Crystal, Space group, System, Functional, Remark, Result
substitutional nitrogen on the oxygen site with additional hydrogen in the vicinity of the amorphous Al2O3/bixbyite In2O3(001) interface, -, "2.5 Å inside the bixbyite In2O3 layer, measured from interface 1", HISS, one site in one model; one charge is only metastable; the passivant doesn't stay bonded at the defect; includes a wider rearrangement of the stack; an unsure charge correction; its depth differs with its charge; the same calculation in HSE06 missed its lab check, EV-referenced ε(+4/+3) of bixbyite In2O3 3.60 eV
fluorine-passivated α-Al2O3(0001) with 10.2 fluorine atoms per nm², -, "reaction Al(dmae)2* + F* + Hdmae(g) → Al(dmae)3* + HF(g) (dmae = 2-dimethylaminoethoxide) at a top Al atom (originally bonded to 3 F and 3 O), 1.37 nm² supercell with the surface rebuilt", r2SCAN+rVV10, "not checked against measurements; the surface has many rebuilt forms, and lower ones may exist", energy of reaction for ligand uptake -0.19 eV
"AlH3Cl* → AlH3* + Cl*, Al/Cu-terminated η2-CuAl(001), axes b < c < a", -, -, optB88-vdW//rev-vdW-DF2, this method puts whole depositions too far uphill, "surface reaction energy ΔE, each adsorbate in its own cell 0.12 eV"
hydroxylated monoclinic HfO2(001) surface (7.6 bridging OH/nm²), -, "surface O atom (bonded to 2 Hf; 0.8 Å below the adsorbate-free surface's top heavy atom) beside reacted hexafluorobutadiene (turned into C4HF6 (with H from the slab, on Hf and O)), surface coverage 0.95 nm⁻²", r2SCAN on r2SCAN+rVV10 geometries, other products may be lower, "Bader charge on O in the ground state -1.26 e; net Bader charge of the core-ionized oxygen atom, core-hole charge included -0.76 e"
CH2OH* on dmbd-precovered Ru(0001) (1.3 dmbd/nm²), -, "1.59 nm² cell, dmbd: 2,3-dimethylbutadiene", rev-vdW-DF2, this method missed its lab check on clean surfaces, "formation energy relative to CH4(g), H2O(g) and H2(g) 0.92 eV"
amorphous ternary oxide containing indium and gallium in a mole ratio of 2 to 1, -, "O atom (bonded to 1 In and 2 Ga at 1.87 to 2.16 Å), sample 6, generated by quenching, no defect introduced", LAK on r2SCAN geometries, such values missed their lab check; a learned potential made the glass, ¹⁷O NMR quadrupolar coupling parameter C_Q 4.14 MHz
β-Si3N4, -, "technetium-on-silicon substitution, total spin moment of 2 μB in the -3 charge state and 3 μB in the -4 charge state, with a metastable structure in the -3 charge state", HISS, one charge is never the lowest (negative U); an unsure charge correction, "configuration-coordinate difference ΔQ between the q = -3 and q = -4 equilibrium geometries 4.83 amu^½ Å; max. atomic displacement, -3/-4 0.79 Å"
GaAs, F-43m, "Se on As's site at the As core of the Lomer edge dislocation, Burgers vector 1/2⟨110⟩, line along ⟨110⟩, glide plane (001), core structure: 5/7 ring, one defect per 16.0 Å of line", DFT (r2SCAN), the crystal between the cell's cores is strongly sheared, "shortest bond length of Se at the dislocation core in the +1 charge state 2.47 Å; net atomic charge of Se at the dislocation core from Löwdin population analysis, charge state +1 -0.04 e; lowest-energy site to core center distance (q = +1) 9.0 Å; excess Voronoi volume, in the undecorated dislocation core, of the lowest-energy site for defect charge +1 2.0 %"